First-principles data

When monoclinic Sr2N2(CN2) (C2/m) (nonmagnetic calculation) is calculated with DFT (r2SCAN), the formation energy is -0.7 eV/atom.

When Bi2CoFeO6 (I4mm) is calculated with r2SCAN+U, the formation energy is -1.4 eV/atom.

When CaMnTeO6 (P6322) is calculated with r2SCAN+U, the formation energy is -2.0 eV/atom.

When rhombohedral Fe3CrO6 (R-3) is calculated with r2SCAN+U, the formation energy is -1.9 eV/atom.

We ran r2SCAN0 on cubic perovskite caesium magnesium fluoride and found that its formation energy is -3.5 eV/atom.

We ran DFT (r2SCAN) on monoclinic Ba2CuPdO4 (P2_1/m) and found that its formation energy is -1.8 eV/atom.

We ran DFT (PBE) on trigonal LiTa2CN2 (P-3m1) and found that its formation energy is -0.9 eV/atom.

We ran DFT (PBE) on monoclinic Rb2ScBr3Cl2 (P2_1) (nonmagnetic calculation) and found that its formation energy is -1.9 eV/atom.

We ran r2SCAN+D3 on tetragonal lutetium oxide iodide (P4/nmm) and found that its formation energy is -2.9 eV/atom.

We ran PBE+D3 on orthorhombic trifluoroarsine (Pnma) and found that its formation energy is -2.1 eV/atom.

When triclinic As2NH3I4 (P1) is calculated with r2SCAN+D4, the formation energy is -0.2 eV/atom.

We ran r2SCAN+rVV10 on rhombohedral lithium hexachloroniobate (R3) and found that its formation energy is -1.7 eV/atom.

When RbNaLi3Br5 (P21) is calculated with DFT (PBE), the formation energy is -1.6 eV/atom.

When Rb2Cu3AlF12 (C2) is calculated with DFT (r2SCAN), the formation energy is -2.6 eV/atom.

We ran r2SCANh on monoclinic NaZnAlN2 (P2_1/m) and found that its formation energy is -0.7 eV/atom.

When rhombohedral PbSnSe2 (R3m) is calculated with r2SCAN+rVV10, the formation energy is -0.4 eV/atom.

When cubic Zr3InB (Pm-3m) is calculated with DFT (r2SCAN), the formation energy is -0.5 eV/atom.

We ran r2SCAN+U on tetragonal KLaFeO3Cl (P4/nmm) and found that its formation energy is -2.5 eV/atom.

When rhombohedral RbGdO2 (R-3m) is calculated with hybrid DFT (HSE06), the formation energy is -2.7 eV/atom.

When MgNiSi2 (Cmcm) is calculated with DFT (PBEsol), the formation energy is -0.4 eV/atom.

We ran DFT (r2SCAN) on orthorhombic Cr2MnFe2B2 (Cmmm) and found that its formation energy is -0.1 eV/atom.

When tetragonal KGdRu4Ge4 (P4/mmm) is calculated with DFT (PBE), the formation energy is -0.4 eV/atom.

We ran PBE0 on Cs2PbZnF6 (P-3m1) and found that its formation energy is -2.6 eV/atom.

We ran DFT (r2SCAN) on hexagonal Zr2TiO3 (P-6) and found that its formation energy is -2.8 eV/atom.

When tetragonal Ca3La2N3 (I4/mmm) is calculated with hybrid DFT (HSE06), the formation energy is -0.9 eV/atom.

We ran DFT (PBE) on Ce3Pd3Bi4 (I-43d) and found that its formation energy is -0.8 eV/atom.

We ran DFT (r2SCAN) on MnFeIn2O6 (Pc) and found that its formation energy is -1.8 eV/atom.

When tetragonal NbBeSi (P4/nmm) is calculated with DFT (r2SCAN), the formation energy is -0.4 eV/atom.

We ran DFT (r2SCAN) on monoclinic RhTe4 (P2_1/c) and found that its formation energy is -0.2 eV/atom.

When tetragonal NaNi2P2 (P4/mmm) is calculated with r2SCAN+rVV10, the formation energy is -0.5 eV/atom.

When anti-CdI2-type dititanium monoxide (P-3m1) is calculated with DFT (PBE), the formation energy is -1.8 eV/atom.

We ran DFT (PBE) on RbNbF6 (R-3m) and found that its formation energy is -3.2 eV/atom.